LuGaO₃ (No. 156) (under biaxial strain of -3.6% in the (0001) plane) was studied in RPBE+D3, where its cell volume per atom equals 13 Å³/atom.
Within DFT-PBEsol, SiGe (No. 53) (under biaxial strain of -1% in the (001) plane) is found to have a cell volume per atom of 21 Å³/atom.